- vacancy-ordered double perovskite Rb<sub>2</sub>WCl<sub>6</sub>, V<sub>Rb</sub><sup>×</sup>, 36-site supercell: PBEsol (remark: doubtful: the average over energy may be far from the value at the Fermi level itself, and can even change the other way) density of states within about 0.4 eV of the Fermi level 0.734 states/eV per atom
- RuIrBr6 [P-31m]: r²SCAN+rVV10 density of states within about 0.4 eV of the Fermi level 0.321 states/eV per atom
- TiNb<sub>2</sub>Mo<sub>4</sub> [Cm, No. 8]: PBE density of states within about 0.4 eV of the Fermi level 0.834 states/eV per atom
- ordered Ga<sub>0.5</sub>Al<sub>0.5</sub>P<sub>0.5</sub>Sb<sub>0.5</sub> [R3m, No. 160], -2.25% biaxial strain in the (0001) plane, indexed on the ordered cell: RPBE density of states within about 0.4 eV of the Fermi level 0.055 states/eV per atom
- AuAg<sub>9</sub>In<sub>2</sub> [P4/mmm, No. 123], Au<sub>In</sub><sup>×</sup>, 24-site supercell: PBEsol (remark: doubtful) density of states within about 0.4 eV of the Fermi level 0.259 states/eV per atom
- TiMo7N8 [P3m1], neutral Ti-on-Mo antisite (site 1 of 3), 32-atom cell: r2SCAN density of states within about 0.4 eV of the Fermi level 0.431 states/eV per atom
- Si<sub>2</sub>GeC [P-4m2, No. 115]: PBE density of states within about 0.4 eV of the Fermi level 0.192 states/eV per atom
- GaPb<sub>3</sub> [P6<sub>3</sub>/mmc, No. 194]: LAK density of states within about 0.4 eV of the Fermi level 0.536 states/eV per atom